First-principles data

We ran r²SCAN, from the optical spectrum on D023 Cu₃Zn in I4/mmm, No. 139 and found that its plasma energy of the free electrons is 8.21 eV.